DFT results

Formula, Symmetry, System, Method, Result
Sr2MnFeO6, P4/mmm, "neutral Mn-on-Fe antisite, 40-atom cell", GGA-PBEsol, density of states within about 0.4 eV of the Fermi level 0.384 states/eV per atom; spin polarisation near the Fermi level 49.08 %; net spin moment of the cell 25.74 μB; largest spin moment on one atom 2.683 μB
HfAgZn, P-62m, "neutral antisite silver on the hafnium sublattice (AgHf), 27-site supercell", optB88-vdW, density of states within about 0.4 eV of the Fermi level 0.606 states/eV per atom